compound; system; theory; remark; dopant site energy relative to the mid-film position (negative = more stable) [eV per Al]
free-standing (111) slab of polar orthorhombic (Pca21) HfO2 with 6 cation layers; polar c axis, 1 OH⁻ and 1 H⁺ on the positive and negative faces respectively, doping 2 Al_Hf and 1 O vacancy per 45 Å², dopants at the positive-face surface cation layer; r2SCAN on r2SCAN+rVV10 geometries; "the same calculation in r2SCAN+rVV10 missed its lab check; includes a lasting rearrangement of the host; the doped film is only metastable with the dopants in the middle"; -0.958